First-principles data

Within r2SCAN, interstitial Zn near the interface of amorphous SiO2 on amorphous InGaZnO4 (model 2) (3.9 Å into the amorphous SiO2 from interface 2, bonded to 3 O at charge +2, unbonded at charge 0) (remark: one site in one model; one charge is only metastable; a lower electronic state wasn't relaxed; the same calculation in HSE06 missed its lab check) is found to have an Et − Ev (+1/0), a-InGaZnO4 of 2.49 eV.

Within TASK, near-interfacial O_i defect in an a-Al2O3/a-InGaZnO4 stack (d = 4.4 Å from interface 1 into a-InGaZnO4, bonding: 2 O (q = +2), 2 Ga + 1 Zn (q = -2)) (remark: one site in one model; the glass itself may hold the carrier; includes a wider rearrangement of the stack; the defect moves or rebonds away from this site; not converged with the cell's size; the same calculation in HSE06 missed its lab check) is found to have an Et − Ev (0/-2), a-InGaZnO4 of 0.69 eV.